First-principles data

| Formula | Space group | System | Method | Lowest bright exciton energy (incl. any SOC shift) [eV] |
|---|---|---|---|---|
| Sr9Y2O12 | P-3m1 | gap: G0W0 | derived from HSE06, and from the Bethe-Salpeter equation (on r²SCAN's bands, from G0W0's gap), with any spin-orbit correction | 5.23 |
| BaO₈Te₃ | P4₂/m, no. 84 | gap: G0W0 | derived from HSE06+D3, and from the Bethe-Salpeter equation (on r²SCAN's bands, from G0W0's gap), with any spin-orbit correction | 4.19 |
| MgNa₂Nb₄O₈ | P2/m, no. 10 | - | the Bethe-Salpeter equation (on r²SCAN's bands, from G0W0's gap), with any spin-orbit correction | 2.24 |
| O₄ScY | Cm, no. 8 | - | derived from HSE06, and from the Bethe-Salpeter equation (on r²SCAN's bands, from G0W0's gap), with any spin-orbit correction | 5.09 |
| Al₂Ca₃GaGe₃KO₁₄ | Cm, no. 8 | - | derived from HSE06, and from the Bethe-Salpeter equation (on r²SCAN's bands, from G0W0's gap), with any spin-orbit correction | 5.77 |
| B₂C₄ClF₂₇OSSi | P1, no. 1 | gap: G0W0 | derived from HSE06, and from the Bethe-Salpeter equation (on r²SCAN's bands, from G0W0's gap), with any spin-orbit correction | 5.33 |
| LiO₂Sb | P2₁/c, no. 14 | gap: G0W0 | derived from HSE06, and from the Bethe-Salpeter equation (on r²SCAN's bands, from G0W0's gap), with any spin-orbit correction | 4.18 |
| tetragonal Ge₂O₇Y₂ | - | - | derived from HSE06, and from the Bethe-Salpeter equation (on r²SCAN's bands, from G0W0's gap), with any spin-orbit correction | 6.18 |